Simulation summary

compound; space group; case; functional; remark; result
*HCN → *CH + *N over Ir(111); -; -; harmonic transition-state theory on optB88-vdW//rev-vdW-DF2; the same calculation in rev-vdW-DF2 missed its lab check on barriers; "log10 of the forward rate constant in s⁻¹ (200 °C) 3.6; log10 of the forward rate constant in s⁻¹ (300 °C) 5.2; log10 of the forward rate constant in s⁻¹ (400 °C) 6.4; log10 of the backward rate constant in s⁻¹ (300 °C, per site at unit coverages) -2.0; log10 of the reaction probability per collision from the gas (300 °C) -1.0"
clean Ge(100)-p(2×2) with buckled dimers; -; "surface Ge atom (bonded to 3 Ge, and to In of the adsorbate; 0.3 Å below the adsorbate-free surface's top heavy atom) beside reacted InMe3 (split into C2H6In (on Ge) and CH3 (on Ge)), adsorption density 0.78 nm⁻²"; r2SCAN ΔSCF on r2SCAN+rVV10 geometries; "its lab check passed, but had no case like this; a 3p hole stands in for the 3d one; other products may be lower"; "core-level Ge 3d5/2 binding energy (from the vacuum level of the adsorbate-free surface, calibrated to one measured line) 33.63 eV; core-level Ge 3d5/2 binding-energy shift (relative to the substrate's own line) -0.17 eV; initial-state part of the Ge 3d5/2 shift (relative to the substrate's own line) -0.17 eV; final-state (screening) part of the Ge 3d5/2 shift (relative to the substrate's own line) 0.00 eV"
amorphous SiO2 surface at a coverage of 4.1 OH per nm²; -; "C atom (in CO2; bonded to 2 O, and to O of the surface) of reacted CO2 (inserted into a surface Si-O bond), adsorption density 0.69 nm⁻²"; r2SCAN on r2SCAN+rVV10 geometries; "one small patch, and a learned potential made the glass; the surface is metastable, as it has a lower form; other products may be lower; less sure, as electrons probably drifted into a level that the hole pulls down"; "Bader charge of C (with the core hole, counting its charge) 1.02 e; adsorbate's gain of Bader electrons with the core hole (which overstates the charge transfer) 0.82"
clean Cu(111) surface; -; "reaction Ru(tmm)(CO)3 → Ru(CO)3* + tmm* (Ru(tmm)(CO)3 = tricarbonyl(trimethylenemethane)ruthenium) at a full inhibitor layer of aniline (bound by aniline → C6H6N* + ½ H2; 5.4 per nm²), 1.48 nm² surface unit cell, gas-phase pressure of 10 Pa"; transition-state theory on rev-vdW-DF2//r2SCAN+rVV10; "not checked against measurements; a structure isn't fully relaxed; a surface atom is drawn up, over an unknown barrier; from a constrained structure, not a true saddle; its electronic state is in doubt; the final products' energy is unknown; with estimated vibrations"; "log10 of the net rate per site in s⁻¹, ignoring competing reactions (150 °C) -37.8; log10 of the net rate per site in s⁻¹, ignoring competing reactions (250 °C) -30.6; log10 of the net rate per site in s⁻¹, ignoring competing reactions (350 °C) -25.8"
GaAs; -; Sn-for-As substitution (SnAs), -1 charge state, 1 × 10²⁰ defects per cm³, excluding phonon scattering by free carriers; r2SCAN + T-matrix and Boltzmann transport; "this method missed its lab check on dopants that give free carriers; the defect's scattering is probably a little low"; "lattice thermal conductivity at 200 K 45.8 W/(m K); lattice thermal conductivity at 400 K 23.8 W/(m K); lattice thermal conductivity at 600 K 15.9 W/(m K)"
monoclinic (P21/c) HfO2; -; clamped to the polar phase's (001) plane at +3% biaxial strain, in its own lowest orientation; HSE06 on r2SCAN+rVV10 geometries; not checked against measurements; calculated band gap 5.70 eV
amorphous indium gallium zinc oxide with an atomic ratio of In:Ga:Zn = 1:3:6; -; "O atom (bonded to 1 In and 2 Zn; 3.36 Å from the defect) at interstitial H (charge -1; as a hydroxyl; nearest metals Zn at 2.4 Å, Zn at 2.7 Å, In at 2.7 Å, In at 2.7 Å and In at 2.8 Å)"; r2SCAN meta-GGA; "such values missed their lab check; a learned potential made the glass; metals trap two of the electrons, and in HSE06 such forms are almost never as stable as charge +1; includes a lasting rearrangement of the glass"; "quadrupole coupling C_Q of ¹⁷O 5.30 MHz; field-gradient asymmetry η 0.28"
amorphous indium gallium zinc oxide with an atomic ratio of In:Ga:Zn = 5:1:6; -; "O vacancy (charge +1; the missing O was bonded to 1 In, 1 Ga and 2 Zn; nearest metals Ga at 1.9 Å, In at 2.0 Å, Zn at 2.0 Å, Zn at 2.8 Å and Zn at 2.9 Å)"; HSE06 on r2SCAN geometries; "not checked against measurements; a learned potential made the glass; it may ionize in a larger cell; this form is never the stable one in HSE06"; "standard deviation of the whole ESR pattern from In, Ga and H hyperfine splittings 259.6 mT; standard deviation of the whole ESR pattern from In, Ga and H hyperfine splittings (without the nucleus that adds most) 18.8 mT; participation ratio of the spin (as a share of a cell of about 160 atoms) 0.053"
gas-phase reaction TiEtCl3 → TiHCl3 + C2H4; -; -; PBE0-D3(BJ); "not checked against measurements; the saddle lies below the separated products"; "activation enthalpy at 298 K (one step) 145.5 kJ/mol; activation entropy at 298 K and 1 bar (one step) -10 J/(mol K)"
gaseous Mn(CO)2; -; name: dicarbonylmanganese; ωB97M-V without VV10//ωB97X-D3(BJ); -; dipole moment 0.00 D
interstitial C at the asymmetric 52.2° grain boundary (3 -4 0)/(2 -11 10) (Σ75) in bcc Mo; -; site ranked 26 of 140 from the most stable by a learned potential, 0.67 solute atoms per nm²; r2SCAN + Landauer transport; this method missed its lab check on pure metals' clean boundaries; "specific resistance added to the clean boundary's 0.010 fΩ m²; specific resistance 0.955 fΩ m²; mean electron reflection probability (incident from the (3 -4 0) grain) 53.3 %; mean electron reflection probability (incident from the (2 -11 10) grain) 52.6 %; Landauer conductance per area 0.5544 ×10¹⁵ S/m²"
SiMe3(NEt2) adsorbed on β-Si3N4(0001) with 6.0 F and 6.0 NH per nm²; -; coverage 0.67 per nm², intact; r2SCAN+rVV10; -; "net Bader charge on the adsorbate 0.04 e; vacuum level shift on adsorption -0.08 eV"
reaction of AlH(CH3)2 with HI to form AlH(CH3)I and CH4 in the gas phase; -; -; ωB97X-D3(BJ); -; "Al-C distance (reacting bond in the first reactant) 1.95 Å; Al-C Mayer bond order (reacting bond in the first reactant) 1.06; Hirshfeld charge on the Al in the first reactant 0.55 e; H-I distance (reacting bond in the second reactant) 1.61 Å; H-I Mayer bond order (reacting bond in the second reactant) 0.99"
gas-phase reaction Zr(OiPr)4 → ZrH(OiPr)3 + Me2CO; -; -; ωB97M-V; -; "magnitude of the transition state's imaginary frequency 112 cm-1; C-H distance in the transition state (breaking bond) 2.134 Å; Zr-O distance in the transition state (breaking bond) 2.344 Å; Zr-H distance in the transition state (forming bond) 1.935 Å"
gas-phase dissociative ionization e⁻ + ReO(NMe2) → Re(NMe2) + O⁺ + 2 e⁻; -; -; CCSD(T)//ωB97X-D3(BJ); "not checked against measurements; some of this molecule's thresholds have a large triples correction"; thermochemical threshold energy at 0 K 20.43 eV
amorphous-phase InGaZnO4; -; "O atom (bonded to 2 In, 1 Ga and 1 Zn; 2.91 Å from the defect) at an O vacancy (charge 0; the missing O was bonded to 1 In and 3 Zn; nearest metals Zn at 1.7 Å, Zn at 1.9 Å, In at 2.0 Å, Zn at 2.5 Å and Ga at 3.5 Å)"; LAK on r2SCAN geometries; "such values missed their lab check; a learned potential made the glass; it may ionize in a larger cell"; quadrupole coupling C_Q of ¹⁷O -3.37 MHz
gas-phase reaction GaH2(OMe) → GaH3 + HCHO; -; -; r2SCAN-D4//PBE0-D3(BJ); not checked against measurements; reaction enthalpy at 298 K 159.4 kJ/mol
the reaction Al(C2H5)2(Cp)* → Al(C2H5)(Cp)* + C2H5* on Al-terminated θ-CuAl2(001); -; -; harmonic transition-state theory on r2SCAN+rVV10//rev-vdW-DF2; "the same calculation in rev-vdW-DF2 missed its lab check on barriers; a bond is so stretched that an adsorbate may be little more than its pieces"; log10 of the backward rate constant in s⁻¹ (300 °C, per site at unit coverages) 7.9
rutile TiO2 with 1 Si for Ti in 8 formula units; -; (101) film clamped to the lattice of SnO2, space group P1, the ideal rutile cell's axes, single domain at 0 K and fixed strain; DFT (PBEsol); "the same calculation in r2SCAN+rVV10 missed its lab check; the cell is polar, so this may be a frozen ferroelectric's response; undoped rutile TiO2 comes out much too soft"; "mean static permittivity 67.7; static permittivity normal to the film 51.6; static permittivity along a 62.4; static permittivity along b 65.1; static permittivity along c 75.7"
TiN (100), bare; -; reaction MoOF4 → MoOF3* + F*, cell footprint 1.16 nm²; r2SCAN+rVV10; -; "Bader charge of the reacting Ti atom at the transition state 1.86 e; Bader charge of the reacting Mo atom at the transition state 1.97 e; Bader charge of the reacting F atom at the transition state -0.75 e"
gas-phase reaction Zn(C2H5)I → Zn(C2H5) + I; -; -; PBE0-D3(BJ); not checked against measurements; "reaction enthalpy at 298 K 327.3 kJ/mol; reaction entropy at 298 K and 1 bar 131 J/(mol K)"
8-cation-layer α-Al2O3(01-12) slab (corundum, R-3c) in vacuum; -; 3 adsorbed H2O per face per 24 Å² surface unit cell, indices based on a 4.8 × 4.8 × 13.0 Å unit cell; r2SCAN on r2SCAN+rVV10 geometries; "not checked against measurements; some molecules are loosely bound and turn easily; sensitive to the arrangement of H"; magnitude of the difference between its faces' vacuum levels 0.00 eV
β-phase Ga2O3 (010) facet with a hydroxyl layer of 5.8 terminally bound and 5.8 bridge-bonded OH per nm²; -; "surface Ga atom (bonded to 5 O, and to O of the adsorbate; 1.8 Å below the adsorbate-free surface's top heavy atom) beside the adsorbed product of the step O-H* + MoO2Cl2 → O-MoO2Cl* + HCl, adsorption density 0.73 nm⁻²"; PBEsol ΔSCF on r2SCAN+rVV10 geometries; "its lab check passed, but had no case like this; the product may have lower forms"; core-level Ga 2p3/2 binding-energy shift (relative to the substrate's own line) 0.02 eV
amorphous indium gallium zinc oxide with an atomic ratio of In:Ga:Zn = 2:1:1; -; "Zn atom (bonded to 4 O and 1 H; to 4 O without the defect; 1.95 Å from the defect) at interstitial H (charge -1; as H on metal; nearest metals In at 1.8 Å, Zn at 2.0 Å, In at 2.8 Å, In at 2.9 Å and Ga at 2.9 Å)"; LAK on r2SCAN geometries; "such values missed their lab check; a learned potential made the glass; usually not the lowest form at this charge"; quadrupole coupling C_Q of ⁶⁷Zn -33.0 MHz
Mg/Sb co-substituted rutile TiO2 (1 Mg and 2 Sb per 8 f.u., each replacing one Ti); -; most stable arrangement identified, unstressed, Imm2 (No. 44); HSE06 on r2SCAN+rVV10 geometries; not checked against measurements; calculated band gap 3.67 eV
clean Ru(0001) surface; -; "HfCl4 adsorbed on a full inhibitor layer of trimethoxy(propyl)silane (bound by Si(nPr)(OMe)3 → SiC6H15O3* + ½ H2; 1.9 per nm²), cell footprint 1.57 nm²"; transition-state theory on rev-vdW-DF2//r2SCAN+rVV10; "not checked against measurements; with estimated vibrations"; "Arrhenius activation energy of molecular desorption (250 °C) 0.66 eV; log10 of the rate constant of molecular desorption in s⁻¹ (150 °C) 9.2; log10 of the rate constant of molecular desorption in s⁻¹ (250 °C) 10.7; log10 of the rate constant of molecular desorption in s⁻¹ (350 °C) 11.7"
OH/H-terminated Si(100)-(2×1) (one of each per dimer, all OH on the same side of the dimer row); -; "surface Si atom (bonded to H and 2 Si, and to C of the adsorbate; 1.4 Å below the adsorbate-free surface's top heavy atom) beside reacted benzaldehyde (inserted into a surface Si-Si bond), adsorption density 0.85 nm⁻²"; r2SCAN+rVV10; other products may be lower; "bond length Si-H 1.49 Å; shortest bond length Si-Si 2.34 Å; longest bond length Si-Si 2.36 Å; bond length Si-C (to the adsorbate) 1.94 Å"
gaseous SiF(NH2); -; name: amidofluorosilicon; ωB97M-V//ωB97X-D3(BJ); not checked against measurements; "vertical ionization energy 9.80 eV; adiabatic ionization energy 9.37 eV"
monoclinic ZrO2; P21/c; interstitial C, in the lowest form on its migration path; r2SCAN meta-GGA; "energies and stresses disagree on it; not checked against measurements"; "relaxation volume (charge -2, Fermi level at the valence band top) 13.8 Å³; relaxation volume (charge -2, Fermi level at the conduction band bottom) 13.5 Å³"
non-crystalline SiCN hydrogenated to 39 at.% H (cell formula Si36N22C28H54); -; reaction Si-H + HF → Si-F + H2 of one molecule with one Si-H bond, at one 1.5 Å bond picked for a low product, with the attacked Si bonded to 1 H, 2 N and 1 C, and the leaving H to 1 Si, at the transition state; r2SCAN+rVV10; the glass is a bond-switching model; "Bader charge of the attacked Si 2.96 e; Bader charge of the leaving H -0.46 e; Bader charge of the molecule's F -0.78 e; Bader charge of the transferred H 0.40 e"
SiHOH_ads → SiOH_ads + H_ads on silicon-terminated tetragonal MoSi2(112); -; -; harmonic transition-state theory on r2SCAN+rVV10//rev-vdW-DF2; "the same calculation in rev-vdW-DF2 missed its lab check on barriers; the surface itself rearranges"; log10 of the backward rate constant in s⁻¹ (300 °C, per site at unit coverages) 4.4
the gas-phase dissociation SiH3(NH2) → SiH3 + NH2; -; -; CCSD(T)//ωB97X-D3(BJ); not checked against measurements; bond dissociation energy at 0 K 4.33 eV